CoAl (P63/mmc), no spin; PBE; density of states N(E) averaged over approximately E_F ± 0.4 eV: 0.983 states/eV per atom
Hg-1223 (HgBa2Ca2Cu3O8); PBEsol; density of states N(E) averaged over approximately E_F ± 0.4 eV: 0.153 states/eV per atom
lead tin niobium oxide (Pb2SnNb3O9) (P-3m1, trigonal), uniaxial strain ε = +2% along [11-20]; LAK; density of states N(E) averaged over approximately E_F ± 0.4 eV: 0.349 states/eV per atom
platinum palladium nickel silicide (Pt4Pd3NiSi8) (Pm, monoclinic), biaxially strained by +3% in the (001) plane, cell otherwise fixed; PBEsol; density of states N(E) averaged over approximately E_F ± 0.4 eV: 0.293 states/eV per atom; direction-averaged in-plane stress σ_ip (positive for tension): 10.49 GPa
magnesium mercury zinc oxide (Mg2HgZnO4) (Imm2, orthorhombic); PBE; density of states N(E) averaged over approximately E_F ± 0.4 eV: 0.061 states/eV per atom; total energy with respect to the P4mm configuration with 29% unlike-atom pairs: -1.740 meV/atom
MgNiFe4O8 (R3m), at 6 GPa; PBE; density of states N(E) averaged over approximately E_F ± 0.4 eV: 0.489 states/eV per atom; spin polarization near E_F: -9.23 %; maximum local spin moment: 3.786 Bohr magnetons
Ni8Ge3Si (Imm2, orthorhombic); RPBE; density of states N(E) averaged over approximately E_F ± 0.4 eV: 0.539 states/eV per atom
Hf6AlSiC4 (P-6m2, hexagonal); PBEsol; density of states N(E) averaged over approximately E_F ± 0.4 eV: 0.257 states/eV per atom